{"formula": "wurtz-stannite Li2CdGeS4", "case": "(110) face, 10.2 Å slab", "experiment": "bulk Li2CdGeS4 (Pmn21): band gap = 3.15 eV", "xc": "HSEsol", "calculated E_g [eV]": 3.7}
{"formula": "monoclinic ordered Zn0.5Cd0.5WSe4", "sg": "P2", "xc": "revTPSS", "electronic DOS in a window of about ±0.4 eV centered on the Fermi energy [states/eV per atom]": 0.416}